{"compound": "La2WO6", "space_group": "P2/c, No. 13", "method": "r²SCAN", "mean Bader basin volume (La) [Å³]": 18.1, "mean Bader basin volume (W) [Å³]": 9.2, "mean Bader basin volume (O) [Å³]": 13.9}
{"compound": "SrAg2Au3", "space_group": "P6/mmm, No. 191", "method": "r²SCAN", "mean Bader basin volume (Sr) [Å³]": 19.5, "mean Bader basin volume (Ag) [Å³]": 19.1, "mean Bader basin volume (Au) [Å³]": 23.4}
{"compound": "K2NaVOF5", "space_group": "I4mm", "method": "r2SCAN+U", "mean Bader basin volume (K) [Å³]": 18.6, "mean Bader basin volume (Na) [Å³]": 7.4, "mean Bader basin volume (V) [Å³]": 6.8, "mean Bader basin volume (O) [Å³]": 15.7, "mean Bader basin volume (F) [Å³]": 14.7}
{"compound": "HfTa4Nb3", "space_group": "P4/mmm", "method": "r²SCAN", "mean Bader basin volume (Hf) [Å³]": 15.9, "mean Bader basin volume (Ta) [Å³]": 19.9, "mean Bader basin volume (Nb) [Å³]": 17.6}
{"compound": "Ba4InIrO8", "space_group": "Cmmm", "method": "r²SCAN", "mean Bader basin volume (Ba) [Å³]": 23.8, "mean Bader basin volume (In) [Å³]": 11.0, "mean Bader basin volume (Ir) [Å³]": 11.0, "mean Bader basin volume (O) [Å³]": 14.0}
{"compound": "C8H20N6S2", "space_group": "Cc, No. 9", "method": "r2SCAN+rVV10", "mean Bader basin volume (C) [Å³]": 7.4, "mean Bader basin volume (H) [Å³]": 5.2, "mean Bader basin volume (N) [Å³]": 15.0, "mean Bader basin volume (S) [Å³]": 30.1}
{"compound": "Sr3Sc2MoO9", "space_group": "C2/m, No. 12", "method": "r²SCAN", "mean Bader basin volume (Sr) [Å³]": 16.3, "mean Bader basin volume (Sc) [Å³]": 8.1, "mean Bader basin volume (Mo) [Å³]": 8.3, "mean Bader basin volume (O) [Å³]": 13.5}
{"compound": "Sr2Au3Ga4Sb", "space_group": "P-4m2, No. 115", "method": "r²SCAN", "mean Bader basin volume (Sr) [Å³]": 19.4, "mean Bader basin volume (Au) [Å³]": 28.1, "mean Bader basin volume (Ga) [Å³]": 18.0, "mean Bader basin volume (Sb) [Å³]": 28.0}
{"compound": "NpP2BrO8", "space_group": "P-1, No. 2", "method": "r²SCAN", "mean Bader basin volume (Np) [Å³]": 15.5, "mean Bader basin volume (P) [Å³]": 2.9, "mean Bader basin volume (Br) [Å³]": 33.3, "mean Bader basin volume (O) [Å³]": 16.9}
{"compound": "K3Bi3SnS8", "space_group": "R-3m", "method": "r2SCAN+rVV10", "mean Bader basin volume (K) [Å³]": 21.4, "mean Bader basin volume (Bi) [Å³]": 22.2, "mean Bader basin volume (Sn) [Å³]": 14.9, "mean Bader basin volume (S) [Å³]": 32.0}
{"compound": "IrGaAl", "space_group": "Pnma, No. 62", "method": "r²SCAN", "mean Bader basin volume (Ir) [Å³]": 25.6, "mean Bader basin volume (Ga) [Å³]": 12.6, "mean Bader basin volume (Al) [Å³]": 6.2}
{"compound": "Sr2LaTaN4", "space_group": "Pmn21, No. 31", "method": "r²SCAN", "mean Bader basin volume (Sr) [Å³]": 19.3, "mean Bader basin volume (La) [Å³]": 22.9, "mean Bader basin volume (Ta) [Å³]": 13.2, "mean Bader basin volume (N) [Å³]": 20.4}
{"compound": "K4Y3ScO8", "space_group": "R-3m", "method": "r²SCAN", "mean Bader basin volume (K) [Å³]": 18.1, "mean Bader basin volume (Y) [Å³]": 12.6, "mean Bader basin volume (Sc) [Å³]": 9.0, "mean Bader basin volume (O) [Å³]": 15.9}
{"compound": "Ca4Pd3Ag2", "space_group": "C2/m", "method": "r²SCAN", "mean Bader basin volume (Ca) [Å³]": 14.6, "mean Bader basin volume (Pd) [Å³]": 30.0, "mean Bader basin volume (Ag) [Å³]": 28.6}
{"compound": "ZnBiP14", "space_group": "Pnma, No. 62", "method": "r²SCAN", "mean Bader basin volume (Zn) [Å³]": 15.5, "mean Bader basin volume (Bi) [Å³]": 29.0, "mean Bader basin volume (P) [Å³]": 21.1}
{"compound": "Y3Mg2Ru", "space_group": "Cmmm, No. 65", "method": "r²SCAN", "mean Bader basin volume (Y) [Å³]": 19.6, "mean Bader basin volume (Mg) [Å³]": 25.7, "mean Bader basin volume (Ru) [Å³]": 38.9}
{"compound": "Au6ZnSb", "space_group": "C2/m", "method": "r²SCAN", "mean Bader basin volume (Au) [Å³]": 19.5, "mean Bader basin volume (Zn) [Å³]": 11.9, "mean Bader basin volume (Sb) [Å³]": 19.3}
{"compound": "Mg14ZnIn", "space_group": "P4/mmm, No. 123", "method": "r²SCAN", "mean Bader basin volume (Mg) [Å³]": 17.7, "mean Bader basin volume (Zn) [Å³]": 47.4, "mean Bader basin volume (In) [Å³]": 55.9}
{"compound": "Hf3MnRh2", "space_group": "P4/mmm, No. 123", "method": "r²SCAN", "mean Bader basin volume (Hf) [Å³]": 13.6, "mean Bader basin volume (Mn) [Å³]": 17.2, "mean Bader basin volume (Rh) [Å³]": 20.9}
{"compound": "Ag5Zn2Ga4", "space_group": "C2/m", "method": "r²SCAN", "mean Bader basin volume (Ag) [Å³]": 18.5, "mean Bader basin volume (Zn) [Å³]": 14.1, "mean Bader basin volume (Ga) [Å³]": 16.1}
{"compound": "K2MoS4", "space_group": "Pnma", "method": "r2SCAN+rVV10", "mean Bader basin volume (K) [Å³]": 21.2, "mean Bader basin volume (Mo) [Å³]": 14.5, "mean Bader basin volume (S) [Å³]": 33.5}
{"compound": "La2Pd3AgSi4", "space_group": "P-4m2, No. 115", "method": "r²SCAN", "mean Bader basin volume (La) [Å³]": 21.0, "mean Bader basin volume (Pd) [Å³]": 20.4, "mean Bader basin volume (Ag) [Å³]": 18.9, "mean Bader basin volume (Si) [Å³]": 16.2}
{"compound": "CdThF6", "space_group": "Fm-3m", "method": "r²SCAN", "mean Bader basin volume (Cd) [Å³]": 14.6, "mean Bader basin volume (Th) [Å³]": 18.8, "mean Bader basin volume (F) [Å³]": 18.0}
{"compound": "SrCuScTe3", "space_group": "P21/m, No. 11", "method": "r2SCAN+rVV10", "mean Bader basin volume (Sr) [Å³]": 20.1, "mean Bader basin volume (Cu) [Å³]": 15.1, "mean Bader basin volume (Sc) [Å³]": 11.7, "mean Bader basin volume (Te) [Å³]": 41.3}